Calculated properties

| crystal | space group | observed | theory | result |
|---|---|---|---|---|
| Fr2TiSi3O9 | P63/m | - | r2SCANh | magnetic moment 0.00 μB per atom |
| Al3O3N | Imm2 | Al3O3N (cubic, Fd-3m): density 3.78 g/cm³ (calculated from lattice parameter) | r2SCAN+D4 | crystal density 3.76 g cm⁻³; energy above the convex hull of competing phases 81 meV atom⁻¹ |
| NaAuBi | P4/nmm, no. 129 | - | r²SCAN | formation energy -0.24 eV atom⁻¹ |
| Zr2Ir2Pt4B | I4/mmm, no. 139 | - | GGA-PBE | formation energy -0.80 eV atom⁻¹ |